Calculated properties

[HISS] Ga vacancy near the amorphous HfO2/amorphous InGa3Zn2O8 interface, 3.0 Å into the a-InGa3Zn2O8 from interface 1 (remark: one site in one model; includes a wider rearrangement of the stack; the same calculation in HSE06 missed its lab check): defect level (0/-3) above E_V of a-InGa3Zn2O8 = 2.68 eV
[DFT-r2SCAN] O vacancy near the amorphous Al2O3/amorphous InGa3Zn2O8 interface, 2.6 Å into the a-InGa3Zn2O8 from interface 1 (remark: one site in one model; a metastable level in HSE06; the glass itself may hold the carrier; the same calculation in HSE06 missed its lab check): defect level (+1/0) above E_V of a-InGa3Zn2O8 = 1.20 eV